First-principles data

single copper adatom at the B-type step edge, with its triangular microfacet, on magnesium (0001); r2SCAN+rVV10 (remark: this method missed its lab check on metal adatoms; one such structure, met by chance); E_ads (free-atom reference) after it has entered or rearranged the surface: -3.698 eV